First-principles data

When Hf incorporated on the Sc sublattice in ScMgNO (P4/mmm) (site fraction 1/8) is calculated with LDA, the calculated max. energy gap near EF is 0.798 eV and the calculated energy gap between occupied and unoccupied states is 0.000 eV.